Formula	Symmetry	Case	Method	Result
4H-stannic sulfide	P6_3mc	substitutional yttrium on the tin site	the study of a defect (r2SCAN+rVV10, against HSE06's band edges, with one trapped carrier's self-interaction removed)	defect's formation energy in mid-gap, under the growth that favours it 1.44 eV
Pb5Zr2Ti3O15	Pmm2	interstitial Ag	the study of a defect (r2SCAN, against HSE06's band edges)	defect's formation energy in mid-gap, under the growth that favours it 2.18 eV; interstitial's formation energy in mid-gap, from its element 2.18 eV
β-trisilicon tetranitride	-	carbon in an interstitial position	the study of a defect (r2SCAN, against HSE06's band edges)	defect's formation energy in mid-gap, under the growth that favours it 6.93 eV; interstitial's formation energy in mid-gap, from its element 6.93 eV
FeGeSi30	P1	interstitial Cl	the study of a defect (r2SCAN, against HSE06's band edges)	defect's formation energy in mid-gap, under the growth that favours it 2.99 eV; interstitial's formation energy in mid-gap, from its element 1.19 eV
beta-Ga2O3	C2/m	interstitial F	the study of a defect (r2SCAN, against HSE06's band edges)	defect's formation energy in mid-gap, under the growth that favours it 2.88 eV; interstitial's formation energy in mid-gap, from its element 0.20 eV
Al4C2SeS	I-4	substitutional arsenic on the selenium site	the study of a defect (r2SCAN, against HSE06's band edges)	defect's formation energy in mid-gap, under the growth that favours it 1.56 eV
Ag2HgGeSeS3	Cm	Co on Ag's site	the study of a defect (r2SCAN, against HSE06's band edges)	defect's formation energy in mid-gap, under the growth that favours it 0.14 eV
Ca6HfO8	Fm-3m	substitutional sodium on the calcium site	the study of a defect (r2SCAN, against HSE06's band edges, with one trapped carrier's self-interaction removed)	defect's formation energy in mid-gap, under the growth that favours it -0.43 eV
Cu2CdGeTe3Se	Cm	Cr on Cu's site	the study of a defect (r2SCAN+rVV10, against HSE06's band edges)	defect's formation energy in mid-gap, under the growth that favours it 1.61 eV
YTa3N6	P2_1/m	lithium in an interstitial position	the study of a defect (r2SCAN, against HSE06's band edges)	defect's formation energy in mid-gap, under the growth that favours it 0.40 eV; interstitial's formation energy in mid-gap, from its element -1.31 eV
Ga4GeSb2Se	I-42m	carbon in an interstitial position	the study of a defect (r2SCAN, against HSE06's band edges)	defect's formation energy in mid-gap, under the growth that favours it 3.51 eV; interstitial's formation energy in mid-gap, from its element 3.51 eV
Cu2Al2TeS3	C2	zinc in an interstitial position	the study of a defect (r2SCAN, against HSE06's band edges)	defect's formation energy in mid-gap, under the growth that favours it 2.77 eV; interstitial's formation energy in mid-gap, from its element 2.01 eV
cubic aluminum monophosphide	-	sodium in an interstitial position	the study of a defect (r2SCAN, against HSE06's band edges)	defect's formation energy in mid-gap, under the growth that favours it 1.24 eV; interstitial's formation energy in mid-gap, from its element 0.92 eV
CdZnSi2P4	I-4	fluorine in an interstitial position	the study of a defect (r2SCAN, against HSE06's band edges)	defect's formation energy in mid-gap, under the growth that favours it 2.17 eV; interstitial's formation energy in mid-gap, from its element -1.92 eV
SiTeS	P21/c	interstitial Al	the study of a defect (r2SCAN+rVV10, against HSE06's band edges)	defect's formation energy in mid-gap, under the growth that favours it 2.67 eV; interstitial's formation energy in mid-gap, from its element 1.04 eV
γ-tantalum oxide nitride	-	silver in an interstitial position	the study of a defect (r2SCAN, against HSE06's band edges)	defect's formation energy in mid-gap, under the growth that favours it 0.63 eV; interstitial's formation energy in mid-gap, from its element 0.63 eV
orthorhombic bismuth orthotantalate	-	lithium in an interstitial position	the study of a defect (r2SCAN, against HSE06's band edges)	defect's formation energy in mid-gap, under the growth that favours it 0.08 eV; interstitial's formation energy in mid-gap, from its element -2.36 eV
Cd2Sn2Sb3As	C2	interstitial Li	the study of a defect (r2SCAN+rVV10, against HSE06's band edges)	defect's formation energy in mid-gap, under the growth that favours it 0.34 eV; interstitial's formation energy in mid-gap, from its element -0.92 eV
m-hafnium(IV) oxide	-	substitutional bismuth on the hafnium site	the study of a defect (r2SCAN, against HSE06's band edges)	defect's formation energy in mid-gap, under the growth that favours it 0.67 eV
realgar (As4S4)	P21/c	interstitial H	the study of a defect (r2SCAN+rVV10, against HSE06's band edges)	defect's formation energy in mid-gap, under the growth that favours it 1.33 eV
Sr2HfO4	P42/ncm	Sb on Hf's site	the study of a defect (r2SCAN, against HSE06's band edges, with one trapped carrier's self-interaction removed)	defect's formation energy in mid-gap, under the growth that favours it -0.14 eV; defect's formation energy in mid-gap on its cheapest site, under the growth that favours it -0.14 eV
AgCuHgSiSe4	I-4	bromine in an interstitial position	the study of a defect (r2SCAN, against HSE06's band edges)	defect's formation energy in mid-gap, under the growth that favours it 2.19 eV; interstitial's formation energy in mid-gap, from its element 1.11 eV
aluminium monoxycarbide (Al2CO)	R-3m	substitutional thallium on the aluminum site	the study of a defect (r2SCAN, against HSE06's band edges)	defect's formation energy in mid-gap, under the growth that favours it 3.19 eV; defect's formation energy in mid-gap on its cheapest site, under the growth that favours it 3.19 eV
GeAs2Se4	R-3m	substitutional beryllium on the arsenic site	the study of a defect (r2SCAN+rVV10, against HSE06's band edges)	defect's formation energy in mid-gap, under the growth that favours it 0.21 eV; defect's formation energy in mid-gap on its cheapest site, under the growth that favours it 0.21 eV